Simulation summary

Formula & Space group & Case & Theory & Remark & Surface energy [J/m2] \\
\hline
MgCoGe & P4/nmm & (100) surface, 13.4 Å film & MACE-MPA-0 (machine-learned potential) & - & 1.20 \\
SmRhO3 & Pnma & (001) surface, 8.0 Å film & PBEsol & - & 1.46 \\
(110)-oriented cubic AlFe$_{2}$Mo surface & Fm$\bar{3}$m & 8.2 Å thin film & EAM (force field) & not the ground state & 1.61 \\
(001)-oriented monoclinic Sn$_{2}$Mg surface & C2/m & 8.6 Å thin film & PET-OMAD-S (machine-learned potential) & - & 0.43 \\
Na2ScO6I & R-3, No. 148 & (11-20)-oriented surface, t_film = 8.2 Å & PBEsol & - & 1.39 \\
(100)-oriented orthorhombic CuNiY surface & Pmma & 10.0 Å thin film & MACE-MPA-0 (machine-learned potential) & - & 1.24 \\
(101)-oriented tetragonal CuPt$_{5}$Co$_{4}$ surface & P4/mmm & 10.6 Å thin film & r2SCAN & doubtful: the cells may differ in a second way, such as a distortion that only some of them made, so their differences needn't come from the stated change & 2.06 \\
(101)-oriented tetragonal ZrScSe surface & P4/nmm & 10.4 Å thin film & PET-OMat-S (machine-learned potential) & - & 1.37 \\
(110)-oriented tetragonal Al$_{3}$Au$_{4}$ surface & I4/mmm & 4.9 Å thin film & PBEsol & - & 0.79 \\
(11$\bar{2}$0)-oriented trigonal GaYN$_{2}$ surface & P3m1 & 3.5 Å thin film & r2SCAN & - & 0.93 \\
(100)-oriented tetragonal Sr$_{3}$BaSb$_{2}$O surface & I4mm & 7.4 Å thin film & r2SCAN & - & 0.83 \\
Mg4La2PtCu & Amm2 & (010) surface, 6.5 Å film & PBEsol & - & 1.04 \\
(010)-oriented orthorhombic Sn$_{2}$Mg$_{5}$ surface & Ibam & 14.1 Å thin film & r²SCAN+rVV10 & doubtful: it includes the strain energy of another functional's geometry & 0.75 \\
Y3Se2 & R-3m & (11-20) surface, 5.8 Å film & PET-OMAD-S (machine-learned potential) & - & 0.98 \\
(110)-oriented tetragonal SnGa$_{5}$Ti$_{4}$ surface & P4/m & 17.9 Å thin film & HSE06 & doubtful: it includes the strain energy of another functional's geometry & 2.02 \\
(010)-oriented monoclinic SnAg$_{2}$Sc$_{2}$S$_{6}$ surface & C2/m & 16.7 Å thin film & r²SCAN+rVV10 & - & 1.07 \\
(100)-oriented tetragonal Sc$_{4}$CS$_{3}$ surface & I4/mmm & 7.6 Å thin film & r²SCAN+D3(BJ) & doubtful: it includes the strain energy of another functional's geometry & 0.92 \\
Mg2ScPd & F-43m & (110) surface, 4.7 Å film & r²SCAN+rVV10 & doubtful: it includes the strain energy of another functional's geometry & 1.15 \\
(010)-oriented monoclinic LaN$_{2}$ surface & C2/c & 6.1 Å thin film & r2SCAN & - & 1.09 \\
(111)-oriented AuCu3-type Sn$_{3}$Yb surface & - & 5.3 Å thin film & SevenNet-l3i5 (machine-learned potential) & - & 0.32 \\
(010)-oriented monoclinic NiCaBa surface & P2$_{1}$/m & 4.2 Å thin film & r2SCAN & - & 0.54 \\
(11$\bar{2}$0)-oriented rhombohedral GaTi$_{2}$C surface & R$\bar{3}$m & 9.1 Å thin film & LDA & doubtful: it includes the strain energy of another functional's geometry & 2.73 \\
(110)-oriented orthorhombic PdPt$_{3}$W$_{2}$ surface & Pmm2 & 6.8 Å thin film & r2SCAN & - & 2.19 \\
(010)-oriented monoclinic GaAgCa$_{2}$N surface & P2$_{1}$/m & 7.2 Å thin film & PBEsol & - & 1.01 \\